Calculated properties

DFT-r2SCAN gives TaSi2 on CdS(0001) an interface energy of 1.37 J/m².
DFT-r2SCAN predicts that NiSi on SiGe(110) has an interface energy of 1.34 J/m².
DFT-r2SCAN gives NbSi2 on top of GaP(100) an interface energy of 1.42 J/m².
DFT-r2SCAN gives NiGa on top of ZnSe(110) an interface energy of 1.10 J/m².
DFT-r2SCAN predicts that Mg on top of Si(100) has an interface energy of 0.758 J/m².
DFT-r2SCAN gives Sn on AlGaSb2(110) an interface energy of 0.300 J/m².
DFT-r2SCAN gives TaB2 on Si(001) an interface energy of 1.46 J/m².
DFT-r2SCAN predicts that TiGe2 on top of ZnTe(001) has an interface energy of 0.981 J/m².
DFT-r2SCAN predicts that Eu on top of AlSb(001) has an interface energy of -2.34 J/m².
DFT-r2SCAN gives ZrN on top of ZnSe(001) an interface energy of 0.789 J/m².
DFT-r2SCAN gives C49-TiSi2 on top of InAs(100) an interface energy of 0.372 J/m².
DFT-r2SCAN predicts that ReSi on top of Ge(111) has an interface energy of 1.21 J/m².
DFT-r2SCAN gives EuSi2 on top of Ge(110) an interface energy of 0.241 J/m².
DFT-r2SCAN predicts that IrO2 on GaP(110) has an interface energy of -2.74 J/m².
DFT-r2SCAN gives W on Ga2AsP(110) an interface energy of 1.74 J/m².
DFT-r2SCAN predicts that Pt2Ge on top of InAs(100) has an interface energy of 0.449 J/m².
DFT-r2SCAN predicts that Pd on top of InAs(100) has an interface energy of -0.754 J/m².
DFT-r2SCAN gives Cr on top of GaAs(110) an interface energy of 1.73 J/m².
DFT-r2SCAN predicts that VGe2 on SiGe(110) has an interface energy of 0.946 J/m².
DFT-r2SCAN predicts that LuSi on top of SiGe(100) has an interface energy of 0.872 J/m².
DFT-r2SCAN gives YGe on top of Si(110) an interface energy of -0.148 J/m².
DFT-r2SCAN predicts that Sn on top of Si(110) has an interface energy of 0.574 J/m².
DFT-r2SCAN gives Er5Si3 on top of Si(111) an interface energy of 0.700 J/m².
DFT-r2SCAN predicts that CoSi2 on top of AlGaAs2(001) has an interface energy of 1.59 J/m².
DFT-r2SCAN predicts that La on top of InP(100) has an interface energy of -3.93 J/m².
DFT-r2SCAN gives Y3Si5 on top of AlP(001) an interface energy of 0.286 J/m².
DFT-r2SCAN gives CoSi2 on top of Ge(111) an interface energy of 0.677 J/m².
DFT-r2SCAN gives Ir on top of BP(001) an interface energy of 1.03 J/m².
DFT-r2SCAN gives AuGa2 on top of GaSb(110) an interface energy of 0.567 J/m².
DFT-r2SCAN predicts that PtGe on top of SiGe(100) has an interface energy of 0.608 J/m².
DFT-r2SCAN predicts that In on top of InAlP2(001) has an interface energy of 0.405 J/m².
DFT-r2SCAN predicts that K on top of AlP(110) has an interface energy of 0.380 J/m².